Calculated properties

compound	space group	case	theory	result
TaWMoN	P4/nmm	-	GGA-PBE	density ρ 14.71 g/cm³; E_hull (compound itself excluded from the hull) 0 meV/atom; atomization energy per atom 7.60 eV per atom; N(EF) 0.22 per eV per atom
V2ReOs2Al	P-3m1	-	r²SCAN	density ρ 14.16 g/cm³; E_hull (compound itself excluded from the hull) 8 meV/atom; atomization energy per atom 6.64 eV per atom; N(EF) 0.29 per eV per atom
Y2MgO2Br4	P21/m	-	r²SCAN	elastic shear modulus 20 GPa; modulus of elasticity 48 GPa
LiBi4CoO8	P-1	-	r2SCAN+U	computed band gap 1.98 eV
Ag2MgO4	I41/a	-	r²SCAN	formation energy per atom -0.85 eV per atom
CoSnF7	Cmcm	-	r2SCAN+U	volume 13.4 Å³ per atom
EuIr3P	I4mm	-	r²SCAN	density ρ 14.90 g/cm³; E_hull (compound itself excluded from the hull) 40 meV/atom; atomization energy per atom 6.08 eV per atom; N(EF) 0.78 per eV per atom
Na2LiPO4	Pc	-	r²SCAN	density ρ 2.58 g/cm³; E_hull (compound itself excluded from the hull) 10 meV/atom; atomization energy per atom 4.75 eV per atom
BaAg2SiTe4	I222	-	r2SCAN+rVV10	density ρ 5.88 g/cm³; E_hull (compound itself excluded from the hull) 13 meV/atom; atomization energy per atom 3.54 eV per atom
ferroelectric LiTaO3	R3c	-	r²SCAN	net magnetization 0.00 μB per atom
Cs3BiSe3	P213	-	HSEsol	formation energy per atom -1.06 eV per atom
CsBi2CuS4	Cmc21	gap: HSE06, wavelength: 589, thickness: 500	an independent-particle absorption spectrum (r2SCAN+rVV10, shifted to HSE06's gap)	computed blueshift of the optical absorption onset from the electronic band gap 0.06 eV; polarization anisotropy of the absorption onset 0.14 eV; linear absorption coefficient at a wavelength of 589 nm 6.08 per μm; maximum theoretical power conversion efficiency (PCE) of a solar absorber layer 500 nm thick 29.0 %; real refractive index (589 nm) 4.03; 589 nm birefringence 0.810